transition-state theory on RPBE//r2SCAN+rVV10 gives the reaction SiH3(g) + Cl* → SiH3Cl(g) (abstraction by a radical) at a surface Si atom on Si(110):Cl (surface supercell of 1.25 nm²) (remark: r2SCAN+rVV10 missed its lab check on barriers; a barrierless path may exist; includes the strain of a crowded layer) a log10 of the rate of crossing the barrier in s⁻¹ (from the gas at 1 Torr, per free site, 400 °C) of 2.3, a log10 of the rate of crossing the barrier in s⁻¹ (from the gas at 1 Torr, per free site, 600 °C) of 2.8, a log10 of the rate of crossing the barrier in s⁻¹ (from the gas at 1 Torr, per free site, 800 °C) of 3.2 and a log10 of the rate of crossing the barrier in s⁻¹ (from the gas at 1 Torr, per free site, 1000 °C) of 3.4.
transition-state theory on RPBE//r2SCAN+rVV10 predicts that the reaction O-H* + SiMeCl3 → O-SiMeCl2* + HCl (first ligand exchange) on hydroxylated α-cristobalite SiO₂(101) (single silanols, 4.9 OH/nm²) (simulation cell of area 1.63 nm²) (remark: r2SCAN+rVV10 missed its lab check on barriers) has a log10 of the rate of crossing the barrier in s⁻¹ (from the gas at 1 Torr, per free site, 100 °C) of -18.2, a log10 of the rate of crossing the barrier in s⁻¹ (from the gas at 1 Torr, per free site, 200 °C) of -14.3, a log10 of the rate of crossing the barrier in s⁻¹ (from the gas at 1 Torr, per free site, 300 °C) of -11.7 and a log10 of the rate of crossing the barrier in s⁻¹ (from the gas at 1 Torr, per free site, 400 °C) of -9.9.
transition-state theory on HSE06-D3(BJ)//r2SCAN+rVV10 predicts that the reaction SiH4(g) + Cl* → SiH3* + HCl(g) (exchange with a surface group; the two bonds swap partners) at a surface Ge atom on Cl/Ge(001)-(2×1) (surface supercell of 2.56 nm²) (remark: not checked against measurements) has a log10 of the rate of crossing the barrier in s⁻¹ (from the gas at 1 Torr, per free site, 300 °C) of -8.7, a log10 of the rate of crossing the barrier in s⁻¹ (from the gas at 1 Torr, per free site, 400 °C) of -6.9 and a log10 of the rate of crossing the barrier in s⁻¹ (from the gas at 1 Torr, per free site, 500 °C) of -5.6.
transition-state theory on r2SCAN+rVV10 gives the reaction Si2H6(g) → Si2H5* + H* (dissociative adsorption) at the two atoms of one dimer (bare Si and bare Si) on clean Ge(001)-2x1, Si top layer (surface supercell of 2.56 nm²) (remark: this method missed its lab check on barriers) a log10 of the rate of crossing the barrier in s⁻¹ (from the gas at 1 Torr, per free site, 300 °C) of 4.4, a log10 of the rate of crossing the barrier in s⁻¹ (from the gas at 1 Torr, per free site, 400 °C) of 3.9, a log10 of the rate of crossing the barrier in s⁻¹ (from the gas at 1 Torr, per free site, 500 °C) of 3.6, a log10 of the rate constant of crossing the barrier in s⁻¹ (from the adsorbed state, 300 °C) of 10.3, a log10 of the rate constant of crossing the barrier in s⁻¹ (from the adsorbed state, 400 °C) of 10.5 and a log10 of the rate constant of crossing the barrier in s⁻¹ (from the adsorbed state, 500 °C) of 10.6.
transition-state theory on RPBE//r2SCAN+rVV10 predicts that the ligand transfer F* + AlCl(CH3)2 → CH3* + AlFCl(CH3), which hands CH3 to a top Hf atom (originally bonded to 5 F and 3 O; already with 2 CH3 in place of as many F) on F-covered monoclinic HfO₂(1̄11), 18.3 F atoms/nm² (cell area 1.31 nm²) (remark: r2SCAN+rVV10 missed its lab check on barriers; a higher saddle may lie on the way; a surface atom is also pulled from its site; the barrier may be largely the molecule's release from another site; the products lie above the transition state; the starting surface has a lower form; the surface is metastable, as it has a lower form) has a log10 of the rate of crossing the barrier in s⁻¹ (from the gas at 1 Torr, per free site, 150 °C) of -4.8, a log10 of the rate of crossing the barrier in s⁻¹ (from the gas at 1 Torr, per free site, 250 °C) of -4.1 and a log10 of the rate of crossing the barrier in s⁻¹ (from the gas at 1 Torr, per free site, 350 °C) of -3.5.
transition-state theory on HSE06-D3(BJ)//r2SCAN+rVV10 predicts that the etch step (*N)2(*NH)ZrF + H2O(g) → (*N)2ZrF(OH)···*NH2 (H2O adding across the Zr-N back bond (to *NH); Zr in place of the reacting Si atom; the site also has a dative bond to *NH) on NH₂/NH-terminated β-Si₃N₄(0001) (6.0 NH₂/nm², 6.0 NH/nm²) (in-plane cell area of 1.50 nm²) (remark: r2SCAN+rVV10 missed its lab check on barriers) has a log10 of the rate of crossing the barrier in s⁻¹ (from the gas at 1 Torr, per free site, 25 °C) of 4.8, a log10 of the rate of crossing the barrier in s⁻¹ (from the gas at 1 Torr, per free site, 250 °C) of 3.3, a log10 of the rate of crossing the barrier in s⁻¹ (from the gas at 1 Torr, per free site, 600 °C) of 2.6, a log10 of the rate constant of crossing the barrier in s⁻¹ (from the adsorbed state, 25 °C) of 6.4, a log10 of the rate constant of crossing the barrier in s⁻¹ (from the adsorbed state, 250 °C) of 9.3 and a log10 of the rate constant of crossing the barrier in s⁻¹ (from the adsorbed state, 600 °C) of 10.8.
transition-state theory on r2SCAN+rVV10 gives the etch step *NH + HF(g) → F (on 1 Ti) + *NH-H (HF splitting its H-F bond; once the site has reacted with 1 HF) on adsorbate-free TiN(100) (cell area 1.16 nm²) (remark: not checked against measurements; a barrierless path may exist; a higher saddle may lie on the way) a log10 of the rate of crossing the barrier in s⁻¹ (from the gas at 1 Torr, per free site, 600 °C) of 4.0, a log10 of the rate constant of crossing the barrier in s⁻¹ (from the adsorbed state, 25 °C) of -3.9, a log10 of the rate constant of crossing the barrier in s⁻¹ (from the adsorbed state, 250 °C) of 3.5 and a log10 of the rate constant of crossing the barrier in s⁻¹ (from the adsorbed state, 600 °C) of 7.4.
transition-state theory on r2SCAN+rVV10 predicts that the etch step SOCl2(g) → Cl (on 3 Mo) + SOCl (near the surface, with no covalent bond to it) (SOCl2 breaking its S-Cl bond) on monolayer MoS2, with one top S in 16 missing (in-plane cell area of 1.40 nm²) (remark: not checked against measurements; the path was followed in a higher electronic state) has a log10 of the rate of crossing the barrier in s⁻¹ (from the gas at 1 Torr, per free site, 25 °C) of 3.1, a log10 of the rate of crossing the barrier in s⁻¹ (from the gas at 1 Torr, per free site, 250 °C) of 2.2, a log10 of the rate of crossing the barrier in s⁻¹ (from the gas at 1 Torr, per free site, 600 °C) of 2.0, a log10 of the rate constant of crossing the barrier in s⁻¹ (from the adsorbed state, 25 °C) of 8.4, a log10 of the rate constant of crossing the barrier in s⁻¹ (from the adsorbed state, 250 °C) of 10.0 and a log10 of the rate constant of crossing the barrier in s⁻¹ (from the adsorbed state, 600 °C) of 10.9.
transition-state theory on RPBE//r2SCAN+rVV10 predicts that the ligand transfer F* + BCl3 → Cl* + BFCl2, which hands Cl to a top Zr atom (originally bonded to 5 F and 3 O; already with 2 Cl in place of as many F) on F-covered monoclinic ZrO₂(1̄11), 18.0 F atoms/nm² (cell area 1.33 nm²) (remark: r2SCAN+rVV10 missed its lab check on barriers; a surface atom is also pulled from its site; the starting surface has a lower form; the surface is metastable, as it has a lower form) has a log10 of the rate of crossing the barrier in s⁻¹ (from the gas at 1 Torr, per free site, 150 °C) of -10.0, a log10 of the rate of crossing the barrier in s⁻¹ (from the gas at 1 Torr, per free site, 250 °C) of -7.9 and a log10 of the rate of crossing the barrier in s⁻¹ (from the gas at 1 Torr, per free site, 350 °C) of -6.5.
transition-state theory on HSE06-D3(BJ)//r2SCAN+rVV10 predicts that the reaction SiH4(g) + H* → SiH3* + H2(g) (exchange with a surface group; the molecule's H atom bonds to the surface group's H atom, and the rest of the molecule stays on the surface) at a surface N adatom on H-covered AlN(0001)-2×2 with N adatoms (1.00 nm² cell) (remark: not checked against measurements) has a log10 of the rate of crossing the barrier in s⁻¹ (from the gas at 1 Torr, per free site, 1100 °C) of -5.5, a log10 of the rate of crossing the barrier in s⁻¹ (from the gas at 1 Torr, per free site, 1350 °C) of -4.0 and a log10 of the rate of crossing the barrier in s⁻¹ (from the gas at 1 Torr, per free site, 1600 °C) of -3.0.
transition-state theory on r2SCAN+rVV10 gives the reaction SiH3CH3(g) → SiH2CH3* + H* (dissociative adsorption) at the two atoms of one dimer (bare Si and bare Si) on clean Si(001)-(2×1) with one subsurface As atom just below the reaction site (surface supercell of 2.36 nm²) (remark: this method missed its lab check on barriers) a log10 of the rate of crossing the barrier in s⁻¹ (from the gas at 1 Torr, per free site, 400 °C) of 2.5, a log10 of the rate of crossing the barrier in s⁻¹ (from the gas at 1 Torr, per free site, 600 °C) of 2.3, a log10 of the rate of crossing the barrier in s⁻¹ (from the gas at 1 Torr, per free site, 800 °C) of 2.3 and a log10 of the rate of crossing the barrier in s⁻¹ (from the gas at 1 Torr, per free site, 1000 °C) of 2.3.
transition-state theory on rev-vdW-DF2//r2SCAN+rVV10 predicts that the ligand transfer F* + Zn(CH3)2 → CH3* + ZnF(CH3), which hands CH3 to a top Zn atom (originally bonded to 4 F and 1 O) on fluorinated wurtzite ZnO(101̄0) with 11.9 F/nm² (cell area 1.34 nm²) (remark: r2SCAN+rVV10 missed its lab check on barriers; other bonds change too; the products lie above the transition state; the surface is metastable, as it has a lower form) has a log10 of the rate of crossing the barrier in s⁻¹ (from the gas at 1 Torr, per free site, 150 °C) of 1.9, a log10 of the rate of crossing the barrier in s⁻¹ (from the gas at 1 Torr, per free site, 250 °C) of 1.8, a log10 of the rate of crossing the barrier in s⁻¹ (from the gas at 1 Torr, per free site, 350 °C) of 1.8, a log10 of the rate constant of crossing the barrier in s⁻¹ (from an intermediate, 150 °C) of 7.0, a log10 of the rate constant of crossing the barrier in s⁻¹ (from an intermediate, 250 °C) of 8.1 and a log10 of the rate constant of crossing the barrier in s⁻¹ (from an intermediate, 350 °C) of 8.8.